Simulation summary

Q: What does r2SCAN+rVV10 on rev-vdW-DF2 geometries give for an ordered monolayer of the sulfonic acid C6H6O3S (R-SO3H → RSO3* + H*, R = phenyl, H* on a surface anion) on rutile TiO2, clean (110) surface (5.23 molecules per nm², 2 per cell) (remark: this kind of calculation missed its lab check; sensitive to the slab's thickness; such changes were mostly too negative; not every molecule is bonded to the surface; protons moved, so the layer isn't quite the equation's product)?
A: The change in work function on coating (the step in the vacuum level, with no band bending) is -0.45 eV.